{"compound": "RbSrSb", "space_group": "P4/nmm, No. 129", "method": "PBEsol", "remark": "without LO-TO splitting", "highest zone-center phonon [cm⁻¹]": 139}
{"compound": "Sc2ZrAl6", "space_group": "P6/mmm", "method": "PBEsol", "remark": "without LO-TO splitting", "highest zone-center phonon [cm⁻¹]": 419}
{"compound": "PtPdNi2", "space_group": "R-3m, No. 166", "method": "EAM (force field)", "remark": "without LO-TO splitting", "highest zone-center phonon [cm⁻¹]": 289}
{"compound": "Cd5SSeTe3", "space_group": "R3m", "method": "PBEsol", "remark": "without LO-TO splitting", "highest zone-center phonon [cm⁻¹]": 269}
{"compound": "Zn2InAl2", "space_group": "I4/mmm, No. 139", "method": "BEEF-vdW", "remark": "without LO-TO splitting", "highest zone-center phonon [cm⁻¹]": 277}
{"compound": "TiNbSi", "space_group": "P-62m, No. 189", "method": "PET-MAD-S 1.6 (machine-learned potential)", "remark": "without LO-TO splitting", "highest zone-center phonon [cm⁻¹]": 461}
{"compound": "PtNi2Cu3", "space_group": "R-3m, No. 166", "method": "EAM (force field)", "remark": "without LO-TO splitting", "highest zone-center phonon [cm⁻¹]": 295}
{"compound": "LiBaAlF6", "space_group": "P312, No. 149", "method": "PBEsol", "remark": "without LO-TO splitting", "highest zone-center phonon [cm⁻¹]": 579}
{"compound": "FeCoSi", "space_group": "P-62m, No. 189", "method": "PET-OMat-S (machine-learned potential)", "remark": "without LO-TO splitting", "highest zone-center phonon [cm⁻¹]": 488}
{"compound": "HfAgZn", "space_group": "P4/nmm, No. 129", "method": "SevenNet-0 (machine-learned potential)", "remark": "doubtful: it relaxed to a cell whose proportions differ from the given one's by over 8%; without LO-TO splitting", "highest zone-center phonon [cm⁻¹]": 157}
{"compound": "RuIrCuAl", "space_group": "P4mm, No. 99", "method": "PBEsol", "remark": "without LO-TO splitting", "highest zone-center phonon [cm⁻¹]": 337}
{"compound": "MgCd2HgTe4", "space_group": "P3m1", "method": "PBEsol", "remark": "without LO-TO splitting", "highest zone-center phonon [cm⁻¹]": 253}
{"compound": "Mn2FeNi", "space_group": "I-4m2, No. 119", "method": "r²SCAN", "remark": "doubtful; without LO-TO splitting", "highest zone-center phonon [cm⁻¹]": 298}
{"compound": "YFe6Si6", "space_group": "P6/mmm, No. 191", "method": "PET-OMat-S (machine-learned potential)", "remark": "without LO-TO splitting", "highest zone-center phonon [cm⁻¹]": 513}
{"compound": "Ca4YSe5", "space_group": "I4/m", "method": "PBEsol", "remark": "without LO-TO splitting", "highest zone-center phonon [cm⁻¹]": 212}
{"compound": "PbSnSTe", "space_group": "P2_1/m, No. 11", "method": "PBEsol", "remark": "without LO-TO splitting", "highest zone-center phonon [cm⁻¹]": 163}